DFT results

When C1 In1 Mo1 Ti1 (P63mc, #186) is calculated with PBEsol, the ΔE_f is -0.49 eV atom⁻¹.

We ran AM05 on Cu1 Mo5 Nb1 Pt1 (Pmm2, #25) and found that its electronic density of states near the Fermi level (within about 0.2 eV) is 1.071 states/eV per atom.

We ran HSE06 on RuAuSn4 (P4/mmm) (remark: without LO-TO splitting) and found that its highest optical phonon frequency at Γ is 189 cm-1.

We ran MN15-L on Ba2FeTaO6 (Fm-3m) (remark: not the ground state) and found that its magnetization M is 0.50 μB/atom.

When WReS3Se (P3m1) is calculated with PET-OMat-S (machine-learned potential) (remark: doubtful: it includes the strain energy of another functional's geometry), the ΔE_f is -0.50 eV atom⁻¹.

When Ag5 Nb1 (P4/mmm, #123) is calculated with LDA, the V/N is 16.2 Å³ per atom.

When Ta4 V3 (P6/mmm, #191) is calculated with r2SCAN, the V/N is 16.2 Å³ per atom.

We ran optB86b-vdW on Au3Sn6BiSb2 (C2/m) (+0.75% uniaxial strain along [001]) and found that its electronic density of states near the Fermi level (within about 0.4 eV) is 0.477 states/eV per atom.

When Cr2S3Se (P3m1) (at 6 GPa) is calculated with rVV10 (remark: without LO-TO splitting), the highest optical phonon frequency at Γ is 491 cm-1.

When Au1 Ba1 Ge1 Sr1 (R3m, #160) is calculated with PET-MAD-S 1.6 (machine-learned potential), the G_VRH is 9.62 GPa, the Hill Young's modulus E_H is 24.43 GPa, the elastic constant C11 is 58.82 GPa, the elastic constant C12 is 9.72 GPa, the elastic constant C13 is 4.67 GPa and the elastic constant C33 is 21.96 GPa.

We ran PET-OMat-S (machine-learned potential) on In2 Ni1 Pd5 Sn4 (Immm, #71) and found that its G_VRH is 36.76 GPa, its Hill Young's modulus E_H is 98.35 GPa, its highest Γ-point phonon frequency of the simulation cell is 221.8 cm-1, its energy relative to the composition-weighted average of Ni3InSn2 and Pd3InSn2 in their P6/mmm forms is 13.70 meV per atom, its Poisson's ratio (Voigt–Reuss–Hill average) is 0.338 and its longitudinal wave velocity of the polycrystalline aggregate is 4.136 km/s.

We ran PBEsol on Ag1 Cs1 Mg1 Te2 (I-4m2, #119) and found that its Debye temperature from elastic constants is 159.3 K.